Computed values

## BaPtZn3 (space group Pm-3m)
rev-vdW-DF2 results
density of states within about 0.2 eV of the Fermi level: 0.506 states/eV per atom

## Sc4IrAu2Zn (space group R-3m), on the lattice of Sc4IrCu2Zn
DFT-r2SCAN results
density of states within about 0.2 eV of the Fermi level: 0.623 states/eV per atom

## Ni₆N (space group P3̄1m)
DFT-PBEsol results
density of states within about 0.2 eV of the Fermi level: 1.099 states/eV per atom

## Lu₃ScGe₄ (space group Cm), +2% (010) biaxial strain
DFT-HSE06 results
remark: doubtful: the average over energy may be far from the value at the Fermi level itself, and can even change the other way
density of states within about 0.2 eV of the Fermi level: 0.370 states/eV per atom

## Pd₇Cd (space group Fm3̄m), +2.4% (110) biaxial strain
DFT-r2SCAN results
density of states within about 0.2 eV of the Fermi level: 1.353 states/eV per atom
energy relative to the unstrained cell: 13.06 meV/atom
mean in-plane stress, positive in tension: 5.666 GPa

## MnCdS₂ (space group P4̄m2), lattice fixed to that of MnCoS₂
r2SCAN+rVV10 results
density of states within about 0.2 eV of the Fermi level: 0.154 states/eV per atom
mean Fermi velocity: 2.746 10⁵ m/s
spin polarisation near the Fermi level: -23.42 %
largest spin moment on one atom: 4.063 μB

## Ti6CdSn (space group Pmm2)
DFT-HSE06 results
density of states within about 0.2 eV of the Fermi level: 0.455 states/eV per atom

## Zr₂CoGe₂ (space group C2/m), external pressure of 5 GPa
DFT-PBEsol results
density of states within about 0.2 eV of the Fermi level: 0.586 states/eV per atom

## Ta₆V₂Pd (space group Immm), ε_[010] = +0.5%, uniaxial
BEEF-vdW results
density of states within about 0.2 eV of the Fermi level: 0.929 states/eV per atom
energy relative to the unstrained cell: 0.269 meV/atom
uniaxial stress, positive in tension: 0.946 GPa

## Pt₃CuAl₂ (space group P3m1)
WC results
density of states within about 0.2 eV of the Fermi level: 0.431 states/eV per atom

## Cd₄PbTe₅ (space group R3̄m), external pressure of 1.5 GPa
DFT-PBEsol results
remark: doubtful
density of states within about 0.2 eV of the Fermi level: 0.298 states/eV per atom

## Cu3Au-type PtCu₃, +2% (110) biaxial strain
vdW-DF results
density of states within about 0.2 eV of the Fermi level: 0.382 states/eV per atom